Within DFT-r2SCAN, Sr4Zn2AlSi5 (P-6m2) is found to have a CIELAB lightness L* of 65, a CIE 1976 a* coordinate of 1, a b* coordinate in CIELAB colour space of -6 and a C*ab of 6.
Within r2SCAN+rVV10, Sr4As2Te (Fd-3m) is found to have a splitting of the top two valence bands of 0.00 eV.
Within DFT-r2SCAN, MgZr4Pd5 (P4/mmm) is found to have a wavelength of the reflectance dip of 420 nm and a reflectance R(λ_dip) of 28 %.
Within DFT-r2SCAN, Sc3RhInAl2Ge2 (Amm2) is found to have a NN Rh–Al separation of 2.56 Å, a NN Al–Ge separation of 2.59 Å, a NN Sc–Rh separation of 2.66 Å, a NN In–Ge separation of 2.70 Å and a NN Sc–Ge separation of 2.83 Å.